monoclinic ScV₂O₆ (space group Cm, No. 8) by r2SCAN+U -> density 3.35 g/cm³, energy above competing phases 56 meV/atom
HfZn (space group Pm-3m) by r2SCAN+rVV10 -> density 11.62 g/cm³, energy above competing phases 10 meV/atom, cohesive energy 4.43 eV/atom, states at Fermi level 0.22 per eV per atom
hexagonal ScCuGe (space group P-62m, No. 189) by r2SCAN -> density 6.23 g/cm³, energy above competing phases -62 meV/atom, cohesive energy 4.64 eV/atom, states at Fermi level 0.15 per eV per atom
TlLuTe2 (space group R-3m) by r2SCAN+rVV10 -> density 7.99 g/cm³, energy above competing phases -50 meV/atom, cohesive energy 4.14 eV/atom [observed: density = 7.73 g/cm³ (α-NaFeO2 type, X-ray density)]
orthorhombic GaAlO₃ (space group Pna2₁, No. 33) by r2SCAN+rVV10 -> density 5.03 g/cm³, energy above competing phases 28 meV/atom, cohesive energy 5.80 eV/atom
HgCdS2 (space group P3m1) by r2SCAN+rVV10 -> density 6.18 g/cm³, energy above competing phases 25 meV/atom, cohesive energy 2.55 eV/atom
trigonal Zr₂NbC₃ (space group P-3m1, No. 164) by r2SCAN -> density 6.95 g/cm³, energy above competing phases 3 meV/atom, cohesive energy 7.67 eV/atom, states at Fermi level 0.26 per eV per atom
K2MgZrMo4O16 (space group C2/m) by r2SCAN+rVV10 -> density 3.43 g/cm³, energy above competing phases 30 meV/atom, cohesive energy 5.78 eV/atom
orthorhombic TiMn₂B₄ (space group Immm, No. 71) by r2SCAN -> density 5.60 g/cm³, energy above competing phases 30 meV/atom, cohesive energy 5.83 eV/atom, states at Fermi level 0.26 per eV per atom
rock-salt YTe (space group Fm-3m) by r2SCAN -> density 6.14 g/cm³, energy above competing phases 36 meV/atom, cohesive energy 4.71 eV/atom, states at Fermi level 0.57 per eV per atom
cubic CdIn₅O₈ (space group F-43m, No. 216) by r2SCAN -> density 6.88 g/cm³, energy above competing phases 54 meV/atom, cohesive energy 4.25 eV/atom, states at Fermi level 0.08 per eV per atom
monoclinic Ba(O₂)₂ (space group C2/c, No. 15) by r2SCAN+rVV10 -> density 4.75 g/cm³, energy above competing phases 47 meV/atom, cohesive energy 4.00 eV/atom, states at Fermi level 0.41 per eV per atom
SnC2O4 (space group C2/c) by r2SCAN+rVV10 -> density 3.68 g/cm³, energy above competing phases 170 meV/atom, cohesive energy 5.59 eV/atom
trigonal HfZr₂C₃ (space group P-3m1, No. 164) by r2SCAN -> density 8.53 g/cm³, energy above competing phases 3 meV/atom, cohesive energy 7.79 eV/atom, states at Fermi level 0.13 per eV per atom
bct Sn (space group I4/mmm, No. 139) by r2SCAN -> density 7.22 g/cm³, energy above competing phases 241 meV/atom, states at Fermi level 0.50 per eV per atom [observed: Sn (white tin (tetragonal), I41/amd): density = 7.31 g/cm³]
monoclinic Sc₃Te₂Se₂ (space group C2/m, No. 12) by r2SCAN -> density 4.98 g/cm³, energy above competing phases 24 meV/atom, states at Fermi level 0.42 per eV per atom